First-principles data

complex of one oxygen vacancy and 2 hydrogen atoms near the interface of amorphous Al2O3 on single-layer MoS2, at a depth of 1.5 Å in amorphous Al2O3 from interface 1 / HSE06+D3(BJ) (remark: one site in one model; includes a wider rearrangement of the stack; a lower structure may be missing; the passivant doesn't stay bonded at the defect; an unsure charge correction; not checked against measurements) / binding energy (positive if bound) relative to 2 separate atoms of interstitial H 6.5 Å into the amorphous Al2O3 (Fermi level at the VBM of monolayer MoS2): -0.38 eV / binding energy (positive if bound) relative to 2 separate atoms of interstitial H 6.5 Å into the amorphous Al2O3 (Fermi level at mid-gap of monolayer MoS2): -0.38 eV